Simulation summary

tetragonal Ba$_{3}$SrSn$_{4}$O$_{12}$ in P$\bar{4}$2m, tetragonal was studied in DFT (PBE) (remark: doubtful), where its hole mass (harmonic mean over directions) equals 1.728 m_e.
Within PET-MAD-S 1.6 (machine-learned potential), a (1 0 0)-oriented surface of orthorhombic ordered Ta$_{0.5}$Nb$_{0.5}$N in Imm2, orthorhombic (8.8 Å film) is found to have a surface energy of 3.38 J/m2.
Within DFT (PBE), Ti2HfCN2 in I4/mmm is found to have a volume of 10.7 Å³/atom.
Within DFT (PBE), monoclinic Fe$_{3}$Co$_{2}$Pt in P2/m, monoclinic is found to have a volume of 12.4 Å³/atom.